interstitial-type O defect near the boundary of non-crystalline ZrO2 on non-crystalline Al2O3, 5.1 Å inside a-Al2O3 from interface 2, coordinated by 2 O (q = +2) or 3 Al (q = -2) by r2SCAN meta-GGA (remark: one site in one model; one charge is only metastable; the glass itself may hold the carrier; the defect moves or rebonds away from this site; its depth differs with its charge; the same calculation in HSE06 missed its lab check) => ε(+2/0) − E_VBM, a-ZrO2 0.33 eV, ε(+1/0) − E_VBM, a-ZrO2 0.22 eV